Calculated properties

MoN3Ti2 [Immm] by r2SCAN → density of states within about 0.2 eV of the Fermi level 0.423 states/eV per atom
C3Nb2Ta [P-3m1], in the unit cell of TaNb2N3 by LDA (VWN) → density of states within about 0.2 eV of the Fermi level 0.329 states/eV per atom
B2CoNi3 [Fmm2], uniaxial [001] strain of +3% by PBE → density of states within about 0.2 eV of the Fermi level 0.777 states/eV per atom, spin polarisation near the Fermi level -17.18 %, largest spin moment on one atom 0.672 μB, energy relative to the unstrained cell 7.948 meV/atom, uniaxial stress, positive in tension 9.250 GPa
H8NbSb [Cmmm] by PBE+D3(BJ) → density of states within about 0.2 eV of the Fermi level 0.289 states/eV per atom
MoN2Ru2Zr [P4mm] by PBEsol → density of states within about 0.2 eV of the Fermi level 0.772 states/eV per atom
MoNi3Ge2Si2 [Pm] by optB88-vdW → density of states within about 0.2 eV of the Fermi level 0.473 states/eV per atom
ordered W0.8Mo0.2N [Amm2], uniaxial [010] strain of +2% by PBEsol → density of states within about 0.2 eV of the Fermi level 0.533 states/eV per atom
Co3Cu2 [C2/m], +1.6% biaxial strain in the (100) plane, other dimensions held by PBEsol → density of states within about 0.2 eV of the Fermi level 1.034 states/eV per atom, spin polarisation near the Fermi level -68.55 %, largest spin moment on one atom 1.652 μB, mean in-plane stress, positive in tension 6.498 GPa
AlB3Cr [Cm], -1% equibiaxial strain in (001) by SCAN (remark: doubtful) → density of states within about 0.2 eV of the Fermi level 0.142 states/eV per atom
GaSbTi6 [P-6m2], under an applied pressure of 10 GPa by PBE → density of states within about 0.2 eV of the Fermi level 0.967 states/eV per atom
CoFe2Ni [Pmmm], uniaxial [010] strain of -0.5% by LAK → density of states within about 0.2 eV of the Fermi level 0.799 states/eV per atom, mean Fermi velocity 3.416 10⁵ m/s, spin polarisation near the Fermi level -69.15 %, largest spin moment on one atom 2.905 μB
FePtPd2 [Fm-3m] by WC → density of states within about 0.2 eV of the Fermi level 0.824 states/eV per atom, mean Fermi velocity 3.018 10⁵ m/s, spin polarisation near the Fermi level -19.20 %, largest spin moment on one atom 3.139 μB